crystal & case & theory & remark & electron affinity (EA) [eV] \\
\hline
ScGeBiSe$_{4}$ & freestanding sheet & DFT-r2SCAN & doubtful & 5.28 \\
ZrPtSe$_{4}$ & freestanding sheet & HSE06@PBE & - & 4.64 \\
ZrSn$_{2}$PtSe$_{8}$ & freestanding sheet, in-plane ε$_{xx}$ = ε$_{yy}$ = +2.25% & DFT-PBE & - & 5.65 \\
SnSe & sheet & HSE06@PBE & - & 3.21 \\
ordered W$_{0.5}$Mo$_{0.5}$STe & freestanding sheet & DFT (LDA) & - & 4.13 \\
Bi$_{6}$SSe$_{4}$Te$_{4}$ & freestanding sheet & DFT-PBEsol & doubtful & 4.87 \\
WS$_{2}$ & freestanding sheet, uniaxial Δa/a$_{0}$ = +3%, with a the shortest lattice vector & rSCAN & - & 4.30 \\
ordered Hf$_{0.5}$Ti$_{0.5}$Si$_{0.5}$Ge$_{0.5}$Te$_{4}$ & freestanding sheet & DFT-PBEsol & doubtful & 4.01 \\
Bi$_{3}$SbTe$_{6}$ & freestanding sheet, +2% uniaxial strain along the shortest lattice vector, other dimensions fixed & HSE06@PBE & - & 4.44 \\
ordered GeS$_{1.25}$Se$_{0.75}$ & freestanding sheet & MS2 & doubtful & 5.56 \\
NiIBr & sheet, +1% biaxial strain in its plane & DFT-PBE & doubtful & 4.57 \\
ordered Mo$_{0.5}$W$_{0.5}$S$_{2}$ & freestanding sheet & DFT-PBEsol & - & 4.04 \\
In$_{2}$Te$_{3}$ & freestanding sheet & PBEsol+D3 & - & 4.30 \\
SnSb$_{2}$Te$_{4}$ & freestanding sheet & HSE06@PBE & - & 4.13 \\
GeSb2Te4 & sheet & DFT-PBEsol & doubtful & 4.68 \\
Hf$_{2}$ZrS$_{3}$Se$_{3}$ & freestanding sheet & HSE06@PBE & - & 4.70 \\
ordered Zr$_{0.5}$Ti$_{0.5}$PCl & freestanding sheet & DFT-PBEsol & doubtful & 4.77 \\
ordered W$_{0.5}$Mo$_{0.5}$Se$_{2}$ & freestanding sheet, keeping the WMoS$_{4}$ lattice & DFT-PBEsol & - & 3.77 \\
ordered Sn$_{0.5}$Si$_{0.5}$SSe & freestanding sheet & r²SCAN+D3(BJ) & doubtful & 5.75 \\
PtZrTiS$_{6}$ & freestanding sheet, in-plane ε$_{xx}$ = ε$_{yy}$ = +0.75% & PBE+SOC & - & 5.29 \\
Si2AsP & sheet & HSE06@PBE & doubtful & 3.55 \\
ordered Hf$_{0.5}$Zr$_{0.5}$S$_{2}$ & freestanding sheet, uniaxial strain ε$_{yy}$ = +3%, y in-plane and ⊥ shortest lattice vector & PBE+SOC & - & 5.21 \\
Mg2SiSe6S & sheet, -0.75% biaxial strain in its plane & DFT-PBE & doubtful: the cells may differ in a second way, such as a distortion that only some of them made, so their differences needn't come from the stated change & 5.06 \\
VOCl & sheet, -2% biaxial strain in its plane & r²SCAN+rVV10 & - & 5.56 \\
TiCl3 & sheet & DFT-HSE06 & doubtful: this k-mesh is coarse for a metal & 4.36 \\
Ga4Te2SeS & sheet, -2% uniaxial strain along a shortest lattice vector & HSE06@PBE & doubtful & 3.54 \\
CdI2 & sheet, +2% biaxial strain in its plane & DFT-r2SCAN & - & 3.84 \\
WSe$_{2}$ & freestanding sheet & DFT-HSE06 & - & 3.48 \\
Sn2SSe3 & sheet & DFT-PBEsol & - & 5.35 \\
ordered Hf$_{0.5}$Zr$_{0.25}$Ti$_{0.25}$S$_{2}$ & freestanding sheet & rVV10 & - & 5.70 \\
ZnCl$_{2}$ & freestanding sheet, in-plane ε$_{xx}$ = ε$_{yy}$ = +2% & HSE06@PBE & - & 3.27 \\
NbWReS$_{6}$ & freestanding sheet, uniaxial strain ε$_{yy}$ = +0.5%, y in-plane and ⊥ shortest lattice vector & DFT-PBE & - & 4.45 \\